DFT results

compound, symmetry, system, method, remark, result
the gas-phase dissociative electron attachment e⁻ + SiF3(hmds) → SiF3⁻ + hmds, -, hmds: bis(trimethylsilyl)amido, ωB97M-V//ωB97X-D3(BJ), not checked against measurements, thermochemical threshold at 0 K 2.91 eV
(101) surface of α-cristobalite SiO2 with 4.9 Q³ silanols/nm², -, "band of the Si-O stretch of OH bonded to Si (mixed with the motion of the slab's own bonds; the lower in wavenumber of 2 such; one mode per cell) at the reacting site after the step O-SiMe3* + ZrCl4 → O-ZrCl3* + SiMe3Cl (earlier: SiMe3(NMe2) binds at O-H and loses NMe2 as HNMe2), A_cell = 1.6 nm²", r2SCAN+rVV10, such values missed their lab check in r2SCAN+rVV10; the product may have lower forms, harm. freq. 933 cm⁻¹; harmonic frequency ω of the deuterated analog (D for H) 910 cm⁻¹
amorphous In-Ga mixed oxide with a molar In-to-Ga ratio of 2:1, -, "O atom (bonded to 3 In at 2.03 to 2.09 Å), melt-quench model no. 5, without defects", LAK on r2SCAN geometries, such values missed their lab check; a learned potential made the glass, nuclear quadrupole coupling constant C_Q of ¹⁷O 5.14 MHz
hydroxylated α-Al2O3(0001) surface with 15.3 bridging OH groups per nm², -, "band of the symmetric Al-O stretch of OH bonded to two Al (one mode per cell) at the reacting site after the step O-H* + (O)2HfCl2* → (O)3HfCl* + HCl (earlier: HfCl4 binds at O-H and loses Cl as HCl, then the grafted group loses Cl as HCl to another O-H), A_cell = 1.4 nm²", r2SCAN+rVV10, the product may have lower forms, average length of the bonds undergoing the stretching vibration 1.821 Å; Cartesian harmonic force constant k coupling the two atoms along their bond 10.4 eV/Å²
free pair of neutral osmium and thallium atoms, -, most stable electronic state found, scalar-relativistic r2SCAN, -, HOMO energy at 0.45 Å -3.26 eV; HOMO energy at 0.5 Å -3.60 eV; HOMO energy at 0.6 Å -5.42 eV; HOMO energy at 0.7 Å -6.09 eV; HOMO energy at 0.8 Å -6.07 eV; HOMO energy at 0.9 Å -6.17 eV
Ru(0001) with no preadsorbed species, -, "band of the C-H stretch of CH3 bonded to two Ru (the lower in wavenumber of 2 such; one mode per cell) at the reacting site after the step AlMe3 → AlMe2* + Me*, A_cell = 1.0 nm²", r2SCAN+rVV10, the product may have lower forms, average length of the bonds undergoing the stretching vibration 1.163 Å; Cartesian harmonic force constant k coupling the two atoms along their bond 16.0 eV/Å²
rutile germania, -, "Fe substituting for Ge, energetically preferred configuration in each charge state", DD-r2SCAN, not checked against measurements, Ω_rel at q = 0 -1.5 Å^3
the aqueous cleavage of the Ge-Ge bond of GeH2(GeH3)-GeH3 (a cluster model of germanium) by HF, -, "4 further explicit waters, etchant at 1 mol/L, direct path with no adduct", PBE0-D3(BJ)/SMD//B3LYP-D4, this method missed its lab check; the change with temperature is unreliable; a structure keeps a stray imaginary mode; ωB97M-V's barriers for Ge and SiGe are far above those from measured etch rates, log10 of the Eyring rate constant per bond (s⁻¹) at 80 °C and 1 M etchant -11.9
"initially bare cubic TaN(100), then modified (N replaced by 3 Cl: 1.3 per nm²)", -, "recoil ejection of Cl from the surface, T = 0 K, cell area A = 0.77 nm², E_recoil = 4.697 eV, outward and ⊥ surface, outermost Cl bound to 1 surface Ta, single trajectory", r2SCAN molecular dynamics, the fragment may still share charge with the slab where its flight was stopped, increase in potential energy at t = 10.39 fs 0.82 eV; increase in potential energy at t = 23.03 fs 1.96 eV; increase in potential energy at t = 38.27 fs 2.80 eV; increase in potential energy at t = 55.11 fs 3.29 eV; increase in potential energy at t = 71.95 fs 3.47 eV
interstitial chlorine in low-density amorphous InGaZnO4 (4.75 g/cm³), -, "at a site hosting a chloride anion at q = -1, Cl coordinated to two Zn (2.31 Å, 2.41 Å), E_F = E_C, ½Cl2 reference", HISS, a learned potential made the glass; not checked against measurements; one site in one model, formation energy at charge -1 -2.50 eV
SiH3CH3(a) → SiH2CH3(a) + H(a) on Si-terminated t-WSi2(112) predosed to a coverage of 16.9 F atoms/nm², -, lateral cell area: 1.24 nm², optB88-vdW//rev-vdW-DF2, "the same calculation in rev-vdW-DF2 missed its lab check on clean surfaces' barriers; the surface itself rearranges; the layer rearranges into a lower form than its reference; the layer has a lower arrangement that the search missed; counts from the reactant's rearranged layer; the top may be too high, as its layer is in a higher form than the reactant's; may include a further rebuilding of the surface", activation energy (E_a) relative to the adsorbed reactant state 1.85 eV
amorphous Ga-Zn mixed oxide with a molar Ga-to-Zn ratio of 1:2, -, "O atom (neighbours Ga at 1.86 Å (which has 4 O), Zn at 2.02 Å (3 O), Zn at 2.03 Å (5 O), Zn at 2.15 Å (4 O); 2.67 Å from the defect) at an O vacancy (charge 0; the missing O was bonded to 1 Ga and 3 Zn; nearest metals Zn at 1.5 Å, Ga at 1.7 Å, Zn at 2.2 Å, Zn at 2.2 Å and Zn at 3.3 Å)", HSE06 on r2SCAN geometries, such values missed their lab check; a learned potential made the glass, nuclear quadrupole coupling constant C_Q of ¹⁷O 3.54 MHz; electric field gradient asymmetry parameter 0.64
"In-Ga-Zn oxide (amorphous, 3:2:1 metal atomic ratio)", -, "Ga atom (neighbours O at 1.81, 1.82, 1.82 and 2.01 Å; nearest metal In at 2.85 Å; 2.9 Å from the defect) at an O vacancy (charge +2; the missing O was bonded to 1 In, 2 Ga and 1 Zn; nearest metals Zn at 2.4 Å, Ga at 2.5 Å, In at 2.8 Å, Ga at 2.9 Å and Ga at 3.5 Å)", HSE06 on r2SCAN geometries, such values missed their lab check; a learned potential made the glass, gallium-71 quadrupolar coupling C_Q 32.1 MHz; electric field gradient asymmetry parameter 0.25
"clean Si(001)-2×1, with its top two layers of Ge", -, "neutral Te atom on Si's site, 2.36 nm² cell", RPBE//r2SCAN+rVV10, r2SCAN+rVV10 missed its lab check; includes a rearrangement of the surface; may include the trapping of the dopant's carrier, "E_seg, 9th → 3rd layer, under a dimer row (negative if favorable) -1.35 eV"
Zn substituting for Ti in amorphous Ti47N33O20, -, average over sites, r²SCAN, not checked against measurements; a learned potential made the glass; some hops end in hardly any well; only 1 site gave a value; sites were chosen for an easy hop of the host's atom, migration energy for exchange with a neighbouring Ti vacancy 0.12 eV; vacancy-hop activation energy relative to Ti self-diffusion (migration barrier difference minus binding energy) -0.91 eV
(001)-oriented polar orthorhombic HfO2 (space group Pca2_1) between short-circuited (110)-oriented tungsten electrodes, -, "8 cation planes thick, bcc W strained to fit the film, abrupt single-domain model, polarization counted from cubic fluorite, with 1/2 H added for each outermost cation at its top interface", PBEsol with a finer k-mesh on r2SCAN+rVV10 geometries, not checked against measurements, energy difference between polarization states (up minus down) -0.12 J/m^2
amorphous In-Ga oxide (In:Ga = 1:2), -, "O atom (bonded to 1 In and 2 Ga at 1.84 to 2.12 Å), defect-free, quenched sample 5", r2SCAN with semicore states, such values missed their lab check; a learned potential made the glass, nuclear quadrupole coupling constant C_Q of ¹⁷O 5.01 MHz
one H sitting in an O vacancy of amorphous Sn-Zn oxide having Sn:Zn = 1:2, -, "charge: +1, H–Zn bonds: 1.64 Å and 1.69 Å, nearest O to H: 2.49 Å", r²SCAN, a learned potential made the glass; this method's wavenumbers just missed their lab check, maximum harmonic vibrational wavenumber of H 1717 cm⁻¹; Bader atomic charge of H -0.41 e
diamond cubic Si, Fd-3m, "Ge on Si's site next to interstitial Cu, charge 0, spin 1/2, about C2v symmetry, nucleus: Si with 4 Si at 2.35 to 2.39 Å and 1 Cu at 2.42 Å, 2.42 Å from the atom with the most spin, mean of 2 alike", DD-PBE0 on HSE06 geometries, probably depends on the cell's size; the isotropic part lacks core polarization, isotropic part of the ²⁹Si hyperfine tensor -30.3 MHz; A_dip(²⁹Si) (A∥ = A_iso + 2A_dip) 0.28 MHz
amorphous Nb2O5, -, "reaction Nb-O + NH3 → Nb-NH2 + H-O of one molecule with one Nb-O bond, at one 2.01 Å bond picked as typical, with the attacked Nb bonded to 5 O, and the leaving O to 3 Nb at angles of 105° and 124° to the bond", r2SCAN on r2SCAN+rVV10 geometries, "barely checked against measurements; a learned potential made the glass; other bonds change too; probably about 0.2 eV too low, to judge by coupled cluster on molecules; the search is unsure in glasses with a metal", E_TS (vs. free gas + empty glass) 2.01 eV
"reaction SiF3-OHf(OH)3 + HF + H3O⁺ (aqueous Si–O cleavage, Hf silicate cluster model)", -, "1 M pre-complexed etchant, +3 explicit H2O, associative route", ωB97M-V/SMD//B3LYP-D4, "this method missed its lab check; the metal has fewer neighbors than in many solids, so may react far more easily than its film; the metal may hold too few waters; forms with a further bridge, which can be much lower, were left out", gas-phase electronic energy term in the Gibbs free energy barrier ΔG‡ at 25 °C -15.3 kJ/mol; continuum solvation contribution to ΔG‡ at 25 °C 56.8 kJ/mol; ZPE contribution to ΔG‡ at 25 °C -9.9 kJ/mol; thermal contribution to the activation enthalpy (excluding zero-point energy) at 25 °C -2.9 kJ/mol; entropy correction (-TΔS) to the Gibbs activation energy at 25 °C 8.4 kJ/mol
cubic BN (F-43m) with Sn/(Sn+B) = 1.56% (1.3×10²¹ cm⁻³), -, "periodically repeated neutral dopants, lattice constants fixed at the undoped r2SCAN values, no SOC", LAK on r2SCAN geometries, not checked against measurements, Fermi level relative to the conduction band minimum of the undoped host at the same electron concentration with a jellium background 0.468 eV
m-zirconium dioxide, -, "Ge substituting for Zr paired with Ge substituting for Zr, charge -1, spin 1/2, about C1 symmetry, nucleus: O with 1 Ge at 1.87 Å and 2 Zr at 2.09 to 2.11 Å, 1.87 Å from the atom with the most spin", PBEsol on HSE06 geometries, this charge is never the stable one, isotropic hyperfine interaction with the oxygen-17 nucleus -16.6 MHz; ¹⁷O dipolar hyperfine coupling T (A∥ = a_iso + 2T) -9.39 MHz; e²qQ/h for ¹⁷O -2.86 MHz; net spin within the atom's Voronoi cell 0.059 electrons
elementary step BH3(ad) → BH2(ad) + H(ad) on acac-modified Mo(110) (ligand density 2.3 nm⁻²), -, "1.75 nm² cell, acac: acetylacetonate", optB88-vdW//rev-vdW-DF2, "not checked against measurements; the layer rearranges into a higher form than its reference, and a lower one may exist; the layer has a lower arrangement that the search missed", reaction energy for separately adsorbed reactants and products 0.19 eV